Calculated properties

## RbMnCl3 [Pm-3m]
r2SCAN+U+rVV10 results
largest atom-resolved magnetic moment: 4.45 μ_B
μ_0M_s: 0.00 T
energy advantage of parallel spin alignment over the best alternative arrangement: -44 meV per magnetic atom
observed: RbMnCl3 (phase not stated): ordered moment = 3.9 μB (for Mn, 4.2 K, from (100)+(003)+(101) magnetic lines, neutron diffraction)

## Ba2GdBiO6 [R-3, No. 148]
r2SCAN results
remark: the magnetic order is undecided
largest atom-resolved magnetic moment: 6.83 μ_B
μ_0M_s: 0.00 T
energy advantage of parallel spin alignment over the best alternative arrangement: 0.0 meV per magnetic atom

## filled skutterudite BaFe4P12
r2SCAN results
largest atom-resolved magnetic moment: 1.22 μ_B
μ_0M_s: 0.06 T
absolute spin polarisation at the Fermi level: 27 %
energy advantage of parallel spin alignment over the best alternative arrangement: 74 meV per magnetic atom

## Cs3CoBr5 [I4/mcm]
r2SCAN+U+rVV10 results
remark: the magnetic order is undecided
largest atom-resolved magnetic moment: 2.59 μ_B
μ_0M_s: 0.10 T
energy advantage of parallel spin alignment over the best alternative arrangement: 0.0 meV per magnetic atom

## LiNbO3-type LiReO3
r2SCAN results
largest atom-resolved magnetic moment: 0.64 μ_B
μ_0M_s: 0.00 T
absolute spin polarisation at the Fermi level: 0.0 %
energy advantage of parallel spin alignment over the best alternative arrangement: -39 meV per magnetic atom

## K9V2P4F5 [Fmm2, No. 42]
r2SCAN results
remark: the magnetic order is undecided
largest atom-resolved magnetic moment: 1.13 μ_B
μ_0M_s: 0.05 T
absolute spin polarisation at the Fermi level: 100 %
energy advantage of parallel spin alignment over the best alternative arrangement: 0.0 meV per magnetic atom

## CsMnNbSe4 [I-4, No. 82]
r2SCAN results
largest atom-resolved magnetic moment: 4.18 μ_B
μ_0M_s: 0.00 T
energy advantage of parallel spin alignment over the best alternative arrangement: -4 meV per magnetic atom

## TiFeGe [P-62m, No. 189]
r2SCAN results
largest atom-resolved magnetic moment: 2.29 μ_B
μ_0M_s: 0.00 T
absolute spin polarisation at the Fermi level: 0.0 %
energy advantage of parallel spin alignment over the best alternative arrangement: -79 meV per magnetic atom

## Cr2Se2BrCl [Pmm2]
r2SCAN+rVV10 results
remark: the magnetic order is undecided
largest atom-resolved magnetic moment: 2.89 μ_B
μ_0M_s: 0.52 T
energy advantage of parallel spin alignment over the best alternative arrangement: 0.0 meV per magnetic atom

## CoMnF4 [P2/m, No. 10]
r2SCAN+U results
remark: the magnetic order is undecided
largest atom-resolved magnetic moment: 4.24 μ_B
μ_0M_s: 0.32 T
energy advantage of parallel spin alignment over the best alternative arrangement: -11.4 meV per magnetic atom

## Nb3V3O13 [Cm]
r2SCAN results
largest atom-resolved magnetic moment: 1.18 μ_B
μ_0M_s: 0.00 T
energy advantage of parallel spin alignment over the best alternative arrangement: -11 meV per magnetic atom

## Mn3(PO4)2 [R-3m, No. 166]
r2SCAN+U results
largest atom-resolved magnetic moment: 4.24 μ_B
μ_0M_s: 0.00 T
energy advantage of parallel spin alignment over the best alternative arrangement: -34.5 meV per magnetic atom